Calculated properties

formula & symmetry & system & method & remark & result & expt. \\
\hline
trigonal Ga$_6$TeS$_2$Se$_3$ & P321 & - & PET-OMAD-S+D3(BJ) (machine-learned potential) & - & VRH shear modulus G 21.78 GPa; VRH-averaged elastic modulus E 54.39 GPa; highest zone-center phonon frequency of the computed cell 336.6 cm^-1; energy relative to the composition-weighted average of Ga$_2$TeSe and Ga$_2$SSe in their P$\bar{6}$m2 forms -4.218 meV atom⁻¹ & - \\
ZrSi2 & Fddd & - & DFT-r2SCAN & - & formation energy from the elements -0.53 eV/atom & ZrSi2 (orthorhombic, Cmcm): formation enthalpy = -159.4 kJ/mol (298 K) \\
α-calcium(110) surface & - & 9.6 Å thick film & DFT-PBE & - & average DOS within approximately ±0.2 eV of the Fermi level 1.464 states/eV per atom & - \\
cubic FeRu$_3$ & Pm$\bar{3}$m & - & revPBE & doubtful: it includes the strain energy of another functional's geometry & formation energy from the elements 0.18 eV/atom & - \\
tetragonal Ru$_2$CoCuAl$_8$ & P4/mmm & - & DFT-r2SCAN & - & calculated band gap E$_g$ 0.00 eV & - \\
monoclinic Bi$_2$Sb$_2$Se$_3$Te$_3$ & Cm & - & HSE06@PBE & - & calculated band gap E$_g$ 0.50 eV & - \\
orthorhombic ZrMoSi & Fmmm & - & DFT-PBE & - & lowest ω$_{opt}$(Γ) (< 0 if imaginary) 124.2 cm^-1 & - \\
Bi2Sb2SeSTe4 & - & Sn substituting for Sb (site 2 of 2) in a sheet, 1 in 4 & DFT-PBE & - & unit cell dimension a 4.268 Å; lattice parameter b 7.390 Å; thickness between the outermost atoms 7.412 Å; avg. dopant–NN distance (6 neighbors) 3.101 Å; relative change in area per atom -0.092 % & - \\